Computed values

1. MgMoRh2 (P4/mmm): GGA-PBEsol (remark: doubtful) avg. Fermi velocity vF 4.916 10⁵ m/s
2. Sr₂Au (I4/mmm): rMS-RPBEl avg. Fermi velocity vF 4.727 10⁵ m/s
3. YZrInGa (P4mm): optB88-vdW (remark: doubtful) avg. Fermi velocity vF 2.871 10⁵ m/s